Simulation summary

revTPSS gives tetragonal RuNi in P4/nmm a volume of 12.0 Å³/atom.
MACE-MPA-0 (machine-learned potential) predicts that rhombohedral PbReF₆ in R-3 has a bulk modulus of 19 GPa.
r2SCAN predicts that tetragonal LiHg₂TlSe₄ in I-42m has a calculated band gap of 0.40 eV.
HISS gives CsCl-type CoFe (biaxial ε∥ = +1.2%, (110) plane) a density of states within about 0.2 eV of the Fermi level of 0.120 states/eV per atom, a spin polarisation near the Fermi level of 88.11 %, a largest spin moment on one atom of 3.426 μB, an energy relative to the unstrained cell of 3.968 meV/atom and a mean in-plane stress, positive in tension of 4.546 GPa. Experimentally, unstrained CoFe (CuZn type, Pm-3m) has an ordered moment of 3 μB (for Fe, ordered state).